DFT results

DD-r2SCANH gives NaNd5Se8 (space group I-4, tetragonal) (remark: 4f levels left out) a lowest direct band-to-band transition energy minus band gap in DD-r2SCANH of 0.00 eV.
DD-r2SCANH with spin-orbit coupling gives CdAl4As4Se (space group R3m, rhombohedral) a lowest direct band-to-band transition energy minus band gap in DD-r2SCANH of 0.17 eV.
DD-r2SCANH with spin-orbit coupling gives BaWN3 (space group P21/c, monoclinic) a lowest direct band-to-band transition energy minus band gap in DD-r2SCANH of 0.07 eV.
DD-r2SCANH with spin-orbit coupling gives AuAsO4 (space group C2/c, monoclinic) a lowest direct band-to-band transition energy minus band gap in DD-r2SCANH of 0.07 eV.
DD-r2SCANH with spin-orbit coupling gives CuInGeS4 (space group I-4, tetragonal) a lowest direct band-to-band transition energy minus band gap in DD-r2SCANH of 0.00 eV.
DD-r2SCANH predicts that KLiS2O7 (space group P-1) has a lowest direct band-to-band transition energy minus band gap in DD-r2SCANH of 0.00 eV.
DD-r2SCANH with spin-orbit coupling gives Na2GeS3 (space group P21/c, monoclinic) a lowest direct band-to-band transition energy minus band gap in DD-r2SCANH of 0.00 eV.
DD-r2SCANH with spin-orbit coupling predicts that Sr3Pb2MgO8 (space group Pm, monoclinic) has a lowest direct band-to-band transition energy minus band gap in DD-r2SCANH of 0.15 eV.